wurtzite ZnO, As$_{\mathrm{O}}$ defect, M$_{tot}$ = 0 μ_B at q = +5, M$_{tot}$ = 1 μ_B at q = +4, metastable state at q = +5 | DD-r²SCAN (remark: it has rearranged away from the named sites; one charge is never the lowest (negative U); the same atoms are lower as another defect; an unsure charge correction; such values missed their lab check) | Franck–Condon relaxation energy in charge state +5 after a vertical transition from charge state +4 2.38 eV
wurtzite BeO in P6$_{3}$mc, B$_{\mathrm{Be}}$ defect, M$_{tot}$ = 0 μ_B at q = -1, M$_{tot}$ = 1 μ_B at q = -2 | r²SCAN (remark: it has rearranged away from the named sites; one charge is never the lowest (negative U); such values missed their lab check) | Franck–Condon relaxation energy in charge state -1 after a vertical transition from charge state -2 2.55 eV | Huang–Rhys factor S for relaxation in charge state -1 from the geometry of charge state -2 40 | ħω_eff, charge state q = -1, along the -1/-2 configuration coordinate 59 meV | ħω_eff, charge state q = -2, along the -1/-2 configuration coordinate 53 meV | 0 K emission peak width (FWHM) for capture of a VBM hole by the -2 charge state 0.74 eV
4H-SiC in P6$_{3}$mc, Al$_{\mathrm{C}}$ defect, C(k) site, total magnetization 0 μ_B (q = +5) and 1 μ_B (q = +4) | r²SCAN (remark: it has rearranged away from the named sites; an unsure charge correction; one charge would lose its carrier to a band; such values missed their lab check) | Franck–Condon relaxation energy in charge state +5 after a vertical transition from charge state +4 0.40 eV | Huang–Rhys factor S for relaxation in charge state +5 from the geometry of charge state +4 7.0 | ħω_eff, charge state q = +5, along the +5/+4 configuration coordinate 49 meV | Franck–Condon relaxation energy in charge state +4 after a vertical transition from charge state +5 0.41 eV | Huang–Rhys factor S for relaxation in charge state +4 from the geometry of charge state +5 7.1 | ħω_eff, charge state q = +4, along the +5/+4 configuration coordinate 50 meV
cubic BP, Au$_{\mathrm{B}}$ defect | HSE06 (remark: unreliable, as a larger cell changes the relaxation energy greatly) | Franck–Condon shift for hole capture at charge -1 0.11 eV | avg. phonon energy (h⁺ capture at q = -1) 82 meV